PtGa, (001) thin film, thickness: approx. 8 Å
functional: PBE
workfunction: 4.65 eV